DFT results

## Pd12Pt5Ag [C2/m]
r²SCAN results
energy of formation: -0.02 eV per atom

## Ag5Zn6Ga [Immm]
r²SCAN results
states at the Fermi level per eV per atom of its element (Ag 4d): 0.033
states at the Fermi level per eV per atom of its element (Zn 3d): 0.005
states at the Fermi level per eV per atom of its element (Ga 4s): 0.078
states at the Fermi level per eV per atom of its element (Ga 4p): 0.38